Computed values

We ran r2SCAN with HSE06 band edges on Mg on In's site in In3GaO6 (space group R-3) (in the growth that favours it most) (remark: further charges may be stable) and found that its formation energy with the Fermi level at midgap is 1.65 eV.